Simulation summary

Q: What does r2SCAN meta-GGA give for La-doped polar orthorhombic HfO2 (Pca2₁) with La on 6.25% of cation sites and charge-compensating vacancies on 1.56% of O sites ((001) film at +1% biaxial strain, one quasi-random Hf30La2O63 cell) (remark: not checked against measurements)?
A: The mean static relative permittivity at constant strain is 24.0, the out-of-plane static dielectric constant at fixed strain is 24.9, the mean high-frequency relative permittivity is 4.67, the static dielectric constant along the long a axis at fixed strain is 21.3, the low-frequency dielectric constant along [010], clamped cell is 26.0 and the ε33^S (static, polar axis c) is 24.9.